Simulation summary

crystal  symmetry  case  method  remark  formation energy above that of the most favorable Re site, at the Co-rich extreme where the formation energy of a native defect falls to zero [eV]  formation energy above that of the most favorable Re site, at the Si-rich extreme where the formation energy of a native defect falls to zero [eV]  formation energy relative to the most stable Re site, at the midpoint of the chemical potential range [eV]
cubic cobalt disilicide  Fm-3m  rhenium-for-cobalt substitution  RPBE  not checked against measurements  1.09  0.14  0.60